DFT results

Within PBEsol, CoNiCu(100) [Imm2] (t_film = 4.9 Å) is found to have a mean distance to the nearest neighbour of 2.355 Å, a distance between the film's outermost nuclei of 3.790 Å and a shortest distance between two atoms of 2.292 Å.
Li2MgC2O6 [P-1] was studied in r²SCAN+rVV10, where its mean electron effective mass equals 1.74 m_e.
GaAlWO6(100) [P-421m] (t_film = 6.9 Å) was studied in PBE0@PBE, where its ionization energy equals 9.4 eV.
Within r²SCAN+D3(BJ)-ATM, Al-site Ge in Cs2AgAlCl6 [Fm-3m] (substitution level 1/4) (remark: doubtful: it includes the strain energy of another functional's geometry) is found to have a substitution energy of 3.6 eV.
TaNb2CN2 [Immm] was studied in LDA, where its elastic Debye temperature equals 594.8 K.
A neutral vacancy on the Ni sublattice in ZnNi3O4 [R-3m] (32 atoms per supercell) was studied in PBEsol, where its mean outward shift of the defect site's first shell of neighbours equals 0.178 Å and its largest shift of a host atom equals 0.216 Å.
Tl3AsSeS2 [Cm] was studied in PBEsol (remark: doubtful: the cell and its end members may not have kept one structure), where its energy of mixing from Tl3AsSe3 and Tl3AsS3 in the R3m structure equals 0.033 meV/atom.
Within PBE, neutral Cu at an interstitial site in ordered Cd0.6Hg0.4S0.8Se0.2 [Cm] (30 atoms per supercell) is found to have a largest shift of a host atom of 1.112 Å.
The (11-20) surface of HfZrVN3 [P3m1] (9.5 Å film) was studied in PBE (remark: doubtful), where its density of states within about 0.2 eV of the Fermi level equals 0.466 states/eV per atom.
A 2D form of BiSb3Se2Te4 [Cm] (2-layer stack) was studied in optB88-vdW, where its ionization energy equals 4.9 eV.
The (110) surface of TiGeSi [F222] (4.2 Å film) was studied in PBEsol, where its mean distance to the nearest neighbour equals 2.501 Å, its distance between the film's outermost nuclei equals 3.218 Å and its shortest distance between two atoms equals 2.494 Å.
ordered Zr0.5Ti0.5O2 [Pmma] was studied in PET-OMAD-S (machine-learned potential), where its volume equals 13 Å³/atom.
Within PBEsol, a neutral vacancy on the Ge sublattice in ordered TiSi0.5Ge0.5 [Pmmm] (32 atoms per supercell) is found to have a density of states within about 0.4 eV of the Fermi level of 0.744 states/eV per atom.
LaSbTe(100) [P4/nmm] (t_film = 4.4 Å) was studied in PBEsol, where its electron affinity equals 4.9 eV.
Within AM05, a neutral In-on-Ga antisite defect (site 2 of 2) in InGa2As3 [P3m1] (24-atom cell, μ_i = μ_i(pure element)) (remark: doubtful: it includes the strain energy of another functional's geometry) is found to have a formation energy of 0.1 eV.
ordered ZrSn0.5Si0.5O4 [P-1] was studied in r2SCAN, where its formation energy equals -2.9 eV/atom.